formula  space group  case  theory  remark  E_f [eV]
InGa3AsSb3  Pmm2  neutral Ga vacancy (site 2 of 3), 32-atom cell, from the pure elements  PBEsol  -  1.79
Cu1 Nb5 Pt4  P4/mmm  neutral Pt-on-Cu antisite (Pt(Cu)), 40-atom cell, from the pure elements  optB86b-vdW  doubtful: it includes the strain energy of another functional's geometry  -1.53
Gd2CuS2Te2O14  P-1  neutral O vacancy (site 7 of 7), 42-atom cell, from the pure elements  HSE06  doubtful: it includes the strain energy of another functional's geometry  3.00
As2 Ga1 In5 N4  Cm  neutral In-site vacancy (V(In)) (site 2 of 5), 24-atom cell, from the pure elements  r²SCAN+SOC  doubtful: it includes the strain energy of another functional's geometry  4.31
Y2TaPd9  P4/mmm  neutral B interstitial, 24-atom cell, from the pure elements  PET-MAD-S 1.6 (machine-learned potential)  -  0.09
Au1 Mn1 Pd14  P4/mmm  neutral Au-on-Pd antisite (Au(Pd)) (site 3 of 5), 32-atom cell, from the pure elements  PBEsol  -  -0.16
Al2 Cu1 Pt2 Ru1  P-4m2  neutral Al-site vacancy (V(Al)) (site 2 of 2), 24-atom cell, from the pure elements  r²SCAN  -  3.59
Cr2GaSe4  Fd-3m  neutral Se interstitial, 28-atom cell, from the pure elements  PBEsol  -  1.89
ordered Ta0.8Nb0.2  I4/m  neutral Nb-site vacancy (V(Nb)), 25-atom cell, Nb-rich  TM  doubtful: it includes the strain energy of another functional's geometry  3.46
Rh1 Zn7  Fm-3m  neutral Zn-on-Rh antisite (Zn(Rh)), 32-atom cell, Zn-rich  PET-OMat-S (machine-learned potential)  -  0.23
Li2SO4  Cmcm  neutral S vacancy, 42-atom cell, from the pure elements  PBEsol  -  8.75
Li4NpO5  I4/m  neutral H interstitial, 30-atom cell, from the pure elements  PBEsol  -  0.42
Ag1 Mn1 Se4 Sn1  Imma  neutral Mn-site vacancy (V(Mn)), 28-atom cell, from the pure elements  PET-OMat-S (machine-learned potential)  -  2.33
Cu1 Ir3  P4/mmm  neutral Cu-on-Ir antisite (Cu(Ir)) (next to 12 Ir), 32-atom cell, Cu-rich  r²SCAN  -  0.88
YPdGa2Al4  P4/mmm  neutral Y interstitial, 32-atom cell, from the pure elements  MS1  doubtful: it includes the strain energy of another functional's geometry  2.64
LaIr2Zn2B  P4/mmm  neutral La vacancy, 24-atom cell, from the pure elements  LDA  doubtful: it includes the strain energy of another functional's geometry  4.11
As3 Ge1 Te3 Y8  R-3m  neutral Y-site vacancy (V(Y)) (6-fold site), 30-atom cell, from the pure elements  PBEsol  -  3.06
Co1 Mg4  I4/m  neutral Co-site vacancy (V(Co)), 60-atom cell, Co-rich  r²SCAN  doubtful: the cells may be in different spin or electronic states, so their differences needn't come from the stated change  -1.25
Ag1 F6 K1 Ru1  P312  neutral native Ag interstitial (Ag(i)), 27-atom cell, from the pure elements  r²SCAN  -  0.77
As6 In8 P1 Sb1  Cm  neutral In-site vacancy (V(In)) (site 3 of 8), 32-atom cell, from the pure elements  BEEF-vdW  doubtful: it includes the strain energy of another functional's geometry  2.67
Cd2 Mg2 Se3 Te1  Cm  neutral Cd-on-Mg antisite (Cd(Mg)) (site 1 of 2), 32-atom cell, from the pure elements  PBEsol  -  1.18
Ba1 Cu1 N1  P-1  neutral O interstitial (O(i)), 36-atom cell, from the pure elements  r²SCAN+D4  doubtful: it includes the strain energy of another functional's geometry  -2.30
Co3 Ni1 Si6 V2  R3m  neutral Co-site vacancy (v(Co)) (site 3 of 3), 36-atom cell, from the pure elements  PET-OMat-S (machine-learned potential)  -  2.41
Cu8 Sn1  I4/mmm  neutral Sn-on-Cu antisite (Sn(Cu)) (next to 10 Cu and 2 Sn), 27-atom cell, Cu-rich  r²SCAN+SOC  doubtful: it includes the strain energy of another functional's geometry  0.96